According to ωB97X-D3(BJ), gas-phase protolytic ligand exchange between MoI4 and (CH3)2NNH2 forming Mo(CH3N(CH3)NH)I3 and HI has a length of the newly formed Mo–N bond in the first product of 1.91 Å, a Mayer bond order (MBO) of the newly formed Mo–N bond in the first product of 1.40, a Hirshfeld charge of Mo in the first product of 0.43 e, a length of the newly formed H–I bond in the second product of 1.61 Å and a Mayer bond order (MBO) of the newly formed H–I bond in the second product of 0.99. At the ωB97X-D3(BJ) level, the reactant complex of the gas-phase ligand exchange Mo((CH3)3CN)2(N(CH3)2)2 + Al(CH3)3 → Mo((CH3)3CN)2(N(CH3)2)(CH3) + Al(N(CH3)2)(CH3)2 (singlet) shows a r_Mo–N (bond cleaved in the reaction) of 2.08 Å, a MBO of the Mo–N bond that breaks in the reaction of 0.64, a r_Al–C (bond cleaved in the reaction) of 1.99 Å, a MBO of the Al–C bond that breaks in the reaction of 1.04, a Mo-C bond distance (bond that forms during the reaction) of 3.63 Å and a Mayer bond order for the molybdenum–carbon bond established in the course of the reaction of 0.04.